ScZn3 (space group Pm-3m) by r²SCAN+SOC -> volume 16.4 A^3/atom
CaCs₂BrClI₂ (space group Immm) by PET-OMat-S (machine-learned potential) -> volume 44.7 A^3/atom
AlInPAs (space group Pmm2), +3% biaxial strain in the (001) plane, other dimensions held by M06-SX -> computed VBM–CBM gap 1.61 eV
gittinsite (ZrCaSi₂O₇) by r²SCAN+D3(BJ) -> E_form -3.38 eV/atom